Simulation summary

| crystal | symmetry | case | method | calculated bandgap [eV] |
|---|---|---|---|---|
| N₂NiY₂ | I4/mmm | (110) face, 9.7 Å thin film | r²SCAN | 0.00 |
| HfLi₂Na₂O₄ | P-1 | - | HSE12 | 5.37 |
| Cu₂MgMnS₄ | I-42m | (100) face, 8.0 Å thin film | HSE | 0.41 |
| Cs₂I₆K₃Na | Cm | - | HSE | 4.71 |
| Cs2TlCl5 | I4mm | - | r2SCANh | 3.51 |
| CaLa₅ | P4/mmm | (110) face, 7.7 Å thin film | HSEsol | 0.00 |
| GdSi | Pnma | (010) surface, 3.8 Å film | r²SCAN | 0.00 |
| Au₂CsF₇ | C2/c | - | r2SCAN+D3(BJ)-ATM | 2.38 |
| Cl₆NbRb₂ | Fm-3m | - | r2SCAN+SOC | 0.00 |
| Hf₄InSn | P4/mcc | - | HSEsol | 0.00 |
| CaF₁₂Sb₂ | P-1 | - | MS1 | 5.71 |
| Al₄Fe₃ | I4/mmm | - | HISS | 0.00 |
| Ba6Mg6AsP5H6 | P31m | - | PBEsol+D3 | 1.71 |
| AgHgRbSe₂ | C2/m | (010) face, 8.8 Å thin film | HSEsol | 1.96 |
| CoCu2Al3 | P3m1 | (11-20) surface, 6.8 Å film | r2SCAN+rVV10 | 0.00 |
| L12 AlCu₃ | - | - | r²SCAN | 0.00 |